Simulation summary

Q: What does PBE give for YScIn2Al2N6 in C2 (remark: doubtful: the cell and its end members may not have kept one structure)?
A: The excess enthalpy over a mechanical mixture of Imm2 ScInAlN₃ and Imm2 YInAlN₃ is 4.076 meV atom⁻¹.